{"formula": "a-InGaZnO (In:Ga:Zn = 5:1:6)", "case": "Zn atom (bonded to 4 O; 2.13 Å from the defect) at an O vacancy (charge +2; the missing O was bonded to 2 In and 2 Zn; nearest metals Zn at 2.1 Å, In at 2.2 Å, In at 2.3 Å, Zn at 2.4 Å and Zn at 3.2 Å)", "xc": "r2SCAN", "remark": "such values missed their lab check; a learned potential made the glass", "quadrupole coupling C_Q of ⁶⁷Zn [MHz]": -18.2, "field-gradient asymmetry η": 0.75}
{"formula": "amorphous Ga2O3 (a-Ga2O3)", "case": "O atom (of a hydroxyl; neighbours Ga at 1.87 Å (which has 4 O), Ga at 1.96 Å (5 O); H at 0.986 Å; 0.99 Å from the defect) at interstitial H (charge -1; as a hydroxyl; nearest metals Ga at 2.5 Å, Ga at 2.5 Å, Ga at 2.7 Å, Ga at 2.9 Å and Ga at 3.1 Å)", "xc": "HSE06 ΔSCF on r2SCAN geometries", "remark": "a learned potential made the glass; metals trap two of the electrons; without the cell's charged background, about 0.2 eV higher per unit of positive charge", "core-level O 1s binding-energy shift (relative to its element's mean in the defect-free film) [eV]": 1.50}
{"formula": "clean m-HfO2(-111)", "case": "C atom (in C9H24HfN3; bonded to 3 H and N; C-N 1.48 Å; one of 2 alike) of the adsorbed product of the step Hf(NEtMe)4 → Hf(NEtMe)3* + NEtMe*, coverage 0.76 per nm²", "xc": "r2SCAN ΔSCF on r2SCAN+rVV10 geometries", "remark": "not checked against measurements; the product may have lower forms", "core-level C 1s binding-energy shift (relative to C bonded to 3 H and N in gaseous Hf(NEtMe)4, a mean over 4 such atoms) [eV]": -0.05, "initial-state part of the C 1s shift (relative to C bonded to 3 H and N in gaseous Hf(NEtMe)4, a mean over 4 such atoms) [eV]": 1.03, "final-state (screening) part of the C 1s shift (relative to C bonded to 3 H and N in gaseous Hf(NEtMe)4, a mean over 4 such atoms) [eV]": -1.08}
{"formula": "gaseous Co(vtms)(NO)", "case": "name: nitrosyl(vinyltrimethylsilane)cobalt", "xc": "ωB97M-V//ωB97X-D3(BJ)", "remark": "not checked against measurements; spin-contaminated", "adiabatic electron affinity [eV]": 0.83}
{"formula": "α-Al2O3", "case": "C_Al-Ga_Al complex, charge 0, spin 1/2, about C1 symmetry", "xc": "HSE06", "remark": "this charge is never the stable one", "net spin on all the Al atoms [electrons]": 0.04, "net spin on all the C atoms [electrons]": 0.67, "net spin on all the Ga atoms [electrons]": 0.01, "net spin on all the O atoms [electrons]": 0.28}
{"formula": "the reaction Ir(cod)(Cp)* → Ir(Cp)* + cod* on Ir(211) precovered with 7.7 NH per nm²", "case": "1.82 nm² cell, cod: 1,5-cyclooctadiene", "xc": "RPBE//rev-vdW-DF2", "remark": "the clean surface was searched harder than the layer; DFT didn't follow the whole path; the clean surface's value is doubtful; it binds differently on the clean surface", "energy of the transition state less that on the clean surface, both relative to the gas [eV]": -1.03}
{"formula": "wurtzite GaN", "sg": "P63mc", "case": "Sc on Ga's site next to interstitial N, charge 0, C1 but nearly Cs symmetry", "xc": "PBEsol at r2SCAN's lattice", "bond length N-N (at the defect) [Å]": 1.339}
{"formula": "α-cristobalite SiO2(101) surface with 2.4 OSi(CH3)3 and 2.4 OH groups per nm²", "case": "O atom (in a molecule with no bond to the surface; bonded to H and C; accepting an H bond from O, donating an H bond to O) of intact adsorbed BuOH, coverage 0.61 per nm²", "xc": "r2SCAN ΔSCF on r2SCAN+rVV10 geometries", "remark": "not checked against measurements; one of several forms of this termination", "core-level O 1s binding-energy shift (relative to O bonded to H and C in gaseous BuOH) [eV]": -1.18, "initial-state part of the O 1s shift (relative to O bonded to H and C in gaseous BuOH) [eV]": 0.18, "final-state (screening) part of the O 1s shift (relative to O bonded to H and C in gaseous BuOH) [eV]": -1.36}
{"formula": "LuSi", "sg": "No. 63", "case": "Lu_i defect", "xc": "r2SCAN", "remark": "this method missed its lab check on diffusion in compounds; its lowest form is Lu on Si's site plus Si interstitial", "saddle-point energy relative to the unreconstructed defect (along b) [eV]": 1.62}
{"formula": "RhAl", "sg": "Pm-3m", "case": "dissolved Ru, rich limits set by the pure elements or spontaneous vacancies, ignoring other compounds", "xc": "optB86b-vdW on r2SCAN geometries", "remark": "the same calculation in r2SCAN missed its lab check; this route is in doubt", "equilibrium activation energy of diffusion by Al vacancies, from its most stable site (Rh-rich) [eV]": 3.33, "equilibrium activation energy of diffusion by Al vacancies, from its most stable site (Al-rich) [eV]": 8.52}
{"formula": "Si_C substitutional defect near the nitrided SiO2/4H-SiC(11-20) interface", "case": "2.1 Å into the 4H-SiC from interface 2, at a site bonded to 4 Si", "xc": "TASK", "remark": "one site in one model; one charge is only metastable; the same calculation in HSE06 missed its lab check", "transition level above valence band of 4H-SiC (+2/+1) [eV]": -0.75, "transition level above valence band of 4H-SiC (+1/0) [eV]": -0.07}
{"formula": "amorphous In-Zn-O with In:Zn = 1:5", "case": "O atom (bonded to 1 In and 3 Zn; to 1 In and 4 Zn without the defect; 2.29 Å from the defect) at an O vacancy (charge +2; the missing O was bonded to 4 Zn; nearest metals Zn at 1.9 Å, Zn at 1.9 Å, Zn at 2.1 Å, Zn at 2.3 Å and Zn at 3.4 Å)", "xc": "HSE06 on r2SCAN geometries", "remark": "such values missed their lab check; a learned potential made the glass; includes a lasting rearrangement of the glass; the sign means little, as η is near 1", "quadrupole coupling C_Q of ¹⁷O [MHz]": -2.87}
{"formula": "amorphous In-Ga-O with In:Ga = 2:1", "case": "In atom (bonded to 6 O; to 7 O without the defect; 2.38 Å from the defect) at an O vacancy (charge 0; the missing O was bonded to 2 In and 2 Ga; nearest metals Ga at 1.6 Å, In at 2.1 Å, Ga at 2.2 Å, In at 2.4 Å and Ga at 3.4 Å)", "xc": "LAK on r2SCAN geometries", "remark": "such values missed their lab check, which had only other elements; a learned potential made the glass; the structure isn't a minimum in HSE06", "quadrupole coupling C_Q of ¹¹⁵In [MHz]": -276}
{"formula": "reaction Ni(acac)2* → Ni(CH3C(O)CHC(CH2)O)(acac)* + H* on Ni/Si-terminated NiSi(111) precovered with 2.6 H per nm²", "case": "1.54 nm² cell, acac: acetylacetonate", "xc": "r2SCAN+rVV10//rev-vdW-DF2", "remark": "the same calculation in rev-vdW-DF2 missed its lab check on clean surfaces' barriers", "activation barrier from the adsorbed reactant [eV]": 1.23}
{"formula": "free-standing (100) slab of polar orthorhombic (Pca21) Hf0.5Zr0.5O2 with 6 cation layers", "case": "polar axis c, Hf and Zr in alternate planes, 1×2 cell, bare, doped with 1 N for O and 1 F for O per 51 Å² cell, dopants in the second cation layer at the face with the lower vacuum level before doping", "xc": "LDA on r2SCAN+rVV10 geometries", "remark": "not checked against measurements; the doped film is only metastable", "solution energy (taking up HF and NH3 and giving off H2O) [eV per N]": 1.765, "change on doping in the vacuum-level step (face with the higher vacuum level before doping minus face with the lower vacuum level before doping) [eV]": 0.34}
{"formula": "cubic GaP", "case": "Re_Ga defect, in its lowest form at each charge", "xc": "HSE06", "remark": "not checked against measurements", "isotropic principal value of the elastic dipole (positive if it expands the crystal) (charge +1, Fermi level at the valence band top) [eV]": 0.3}
{"formula": "monoclinic HfO2(001) slab supported on non-crystalline SiO2", "case": "O atom (bonded to 4 Hf at 2.11 to 2.19 Å; 3.1 Å from the defect's centre; 2.7 Å into the monoclinic HfO2 from the interface) at an O vacancy (charge -2; 3.5 Å into the monoclinic HfO2 from the interface) in a stack", "xc": "HSE06 ΔSCF", "remark": "atoms' shifts narrowly missed their lab check; one small model of the interface", "core-level O 1s binding-energy shift (relative to the same atom without the defect) [eV]": -0.70}
{"formula": "gas-phase reaction Hf(CH3)2Cp2 + cyclo[OSiH2OSiH2OSiH2OSiH2] → Hf(OSiH2OSiH2OSiH2OSiH2(cyclo[CHCHCHCHCH]))(CH3)2Cp", "case": "second reactant: a molecular model of a siloxane ring of four Si; surface modeled: silica", "xc": "ωB97X-D3(BJ)", "Hf-C distance (broken bond, in the product) [Å]": 5.12, "Hf-C Mayer bond order (broken bond, in the product)": 0.00, "Hf-O distance (new bond in the product) [Å]": 1.96, "Hf-O Mayer bond order (new bond in the product)": 0.93, "Si-C distance (new bond in the product) [Å]": 1.89, "Si-C Mayer bond order (new bond in the product)": 0.93}
{"formula": "V_O defect in the interface region of a-La2O3 on a-SiO2", "case": "6.0 Å into the amorphous SiO2 from interface 1, at a site bonded to 2 Si", "xc": "HSE06", "remark": "one site in one model; one charge is only metastable; this method missed its lab check; includes rebonding", "vertical level above valence band of amorphous La2O3 (charge +1 to 0) [eV]": 3.66, "relaxation energy after the vertical transition (charge +1 to 0) [eV]": 3.72, "mass-weighted displacement ΔQ between the charge states (+1/0) [amu^½ Å]": 10.2}
{"formula": "clean ZrN(100) surface after uptake of 19.1 S atoms/nm²", "case": "reaction 1/2 S2(g) → S(surface), 0.84 nm² cell", "xc": "rev-vdW-DF2//r2SCAN+rVV10", "remark": "not checked against measurements; a rebuilt layer, which a real surface needn't reach; the slab may be too thin", "mean reaction energy (from zero up to this coverage) [eV]": -1.26, "mean reaction energy (from 14.3 per nm² up to this coverage) [eV]": -0.54}
{"formula": "initially bare Ru(0001), then modified (added N: 1.3 per nm²)", "case": "recoil ejection of N from the surface, kick along the outward normal to the N atom, which has 3 N-Ru bonds to the surface and is outermost, 0.76 nm² cell at 0 K", "xc": "RPBE on r2SCAN geometries", "remark": "the same calculation in r2SCAN missed its lab check on differences between elements' cohesive energies", "frozen-atom removal energy (to take neutral N far away with every atom frozen) [eV]": 5.99}
{"formula": "a-InGaZnO (In:Ga:Zn = 1:1:4)", "case": "Zn atom (bonded to 4 O at 1.90 to 2.09 Å), defect-free, quenched sample 5", "xc": "HSE06 on r2SCAN geometries", "remark": "such values missed their lab check; a learned potential made the glass", "quadrupole coupling C_Q of ⁶⁷Zn [MHz]": 42.2}
{"formula": "amorphous Ga-Zn-O with Ga:Zn = 2:1", "case": "Zn atom (bonded to 3 O and 1 H; to 3 O without the defect; 1.82 Å from the defect) at interstitial H (charge -1; as H on metal; nearest metals Ga at 1.6 Å, Zn at 1.8 Å, Zn at 3.0 Å, Ga at 3.4 Å and Ga at 3.4 Å)", "xc": "HSE06 on r2SCAN geometries", "remark": "such values missed their lab check; a learned potential made the glass; usually not the lowest form at this charge", "quadrupole coupling C_Q of ⁶⁷Zn [MHz]": 28.0}
{"formula": "amorphous In2O3 (a-In2O3)", "case": "O atom (bonded to 4 In; 2.83 Å from the defect) at interstitial H (charge +1; as a hydroxyl; nearest metals In at 2.6 Å, In at 2.7 Å, In at 2.8 Å, In at 2.9 Å and In at 2.9 Å)", "xc": "HSE06 on r2SCAN geometries", "remark": "such values missed their lab check; a learned potential made the glass", "quadrupole coupling C_Q of ¹⁷O [MHz]": -1.12}